* Ba2YAuO6 (space group Fm-3m, No. 225), neutral yttrium-on-gold antisite defect (YAu), vs. pure elements, 40 atoms/cell: LDA (remark: doubtful: it includes the strain energy of another functional's geometry) formation energy -5.73 eV
* Co4Al3Ge (space group Pmmm, No. 47): PBEsol+DMFT largest lasting moment of a d shell in the paramagnet 0.299 μB, largest instantaneous moment of a d shell 1.346 μB
* Hf3Rh2CuGaAl2 (space group Amm2, No. 38), (010) surface plane, d_slab = 18.5 Å: HISS (remark: doubtful: it includes the strain energy of another functional's geometry) surface energy 2.42 J/m²
* Pd3Zn2O8 (space group C2/m, No. 12): PBEsol hole mass (harmonic mean over directions) 2.797 m_e
* FePd5 (space group Cmmm, No. 65), (010) surface plane, d_slab = 11.4 Å: r2SCAN (remark: doubtful: it includes the strain energy of another functional's geometry) surface energy 1.60 J/m²
* In5GaSe6 (space group Cm, No. 8): PET-OMAD-S+D3(BJ) (machine-learned potential) volume 26.6 Å³ per atom
* Co2PtNiCu4 (space group P3m1), (11-20) surface, 5.1 Å film: HSE06 net magnetic moment 0.61 μB per atom
* LaLu2NbO7 (space group Cmcm, No. 63): SevenNet-0 (machine-learned potential) formation energy -3.38 eV per atom
* MgZnSn3O8 (space group Cm, No. 8), neutral vacant tin site (VSn) (site 1 of 2), vs. pure elements, 26 atoms/cell: HSE06 formation energy 10.60 eV
* Li2VGeO5 (space group P4/nmm, No. 129), lead-on-germanium substitution (Pb_Ge), 1 out of 4: r2SCAN lattice constant a 6.607 Å, lattice constant c 4.607 Å, mean distance from the doped site to its 4 nearest neighbours 2.405 Å, change in volume per atom 5.381 %
* sodium nickel dioxide (space group P2_1/c, No. 14), (010) surface plane, d_slab = 13.5 Å: HSE06 electron affinity 2.97 eV
* Ag4In (space group I4/m, No. 87): r2SCAN density of states within about 0.4 eV of the Fermi level 0.275 states/eV per atom
* CaCu2Al2 (space group P4/nmm, No. 129), (100) surface plane, d_slab = 8.3 Å: HSE06 (remark: doubtful: it includes the strain energy of another functional's geometry) surface energy 1.03 J/m²
* Fe4CoPt2Ni (space group P4mm, No. 99), (110) surface plane, d_slab = 7.5 Å: PBEsol surface energy 2.57 J/m²
* Ti6PtAu (space group Pm-3, No. 200), neutral titanium-on-gold antisite defect (TiAu), 32-atom supercell: AM05 density of states within about 0.4 eV of the Fermi level 1.327 states/eV per atom
* Bi3PS3 (space group P21/m), neutral Bi vacancy (next to 3 P and 3 S), 28-atom cell: r2SCAN-L calculated widest gap near the Fermi level 0.788 eV, calculated gap between filled and empty levels 0.000 eV
* Mn2Cr6Co (space group Immm, No. 71): PBEsol volume 10.9 Å³ per atom
* InGaAl4P2As4 (space group C2/m): MS0 (remark: doubtful: it includes the strain energy of another functional's geometry) formation energy -0.18 eV per atom
* Ag4Cu (space group C2/c, No. 15), (001) surface plane, d_slab = 6.9 Å: HSE06 (remark: doubtful: it includes the strain energy of another functional's geometry) surface energy 0.82 J/m²
* VMoO5 (space group P4/n), W substituting for Mo, 1 in 4: HSE06 (remark: doubtful) substitution energy -0.71 eV
* Sn3GeO5 (space group P2_1, No. 4), neutral vacant oxygen site (VO) (site 2 of 5), 36-atom supercell: HISS calculated widest gap near the Fermi level 2.370 eV, calculated gap between filled and empty levels 2.370 eV
* CoAg (space group P-3m1, No. 164), nickel-on-cobalt substitution (NiCo) (3-fold site), 6.25% Ni substitution: PBEsol+DMFT largest lasting moment of a d shell in the paramagnet 1.493 μB, largest instantaneous moment of a d shell 1.810 μB
* Cu2ZrS3 (space group C2/m), (001) surface, 19.2 Å film: PBEsol ionization potential 4.69 eV
* ZrPt2Se4Te2 (space group Cm), sheet, 1 layer: r2SCAN+D3(BJ) (remark: doubtful) electron affinity 4.78 eV
* Nb3Ge2 (space group P4/mbm, No. 127), (100) surface plane, d_slab = 13.6 Å: r2SCAN density of states within about 0.2 eV of the Fermi level 0.543 states/eV per atom
* MgVI4, sheet: PBEsol ionization potential 4.53 eV
* Ba2SrCa (space group Cm, No. 8), hafnium-on-calcium substitution (HfCa), 1 out of 9: MS-PBEl (remark: doubtful: it includes the strain energy of another functional's geometry) substitution energy 3.14 eV
* NaSi6 (space group Cmcm, No. 63): MACE-MPA-0 (machine-learned potential) (remark: doubtful: it relaxed to a cell whose proportions differ from the given one's by over 8%) formation energy 0.01 eV per atom
* ScZr2Zn5 (space group I4/mmm, No. 139), (100) surface plane, d_slab = 6.6 Å: HSE06 work function 3.99 eV
* Mo2S2SeTe, sheet: HSE06 calculated widest gap near the Fermi level 1.870 eV, calculated gap between filled and empty levels 1.870 eV
* Pb2CN2Br2 (space group C2/m, No. 12): SG4 mean electron effective mass 0.52 electron masses
* Ti5Se2S2 (space group C2/m, No. 12): PET-OMAD-S (machine-learned potential) formation energy -1.29 eV per atom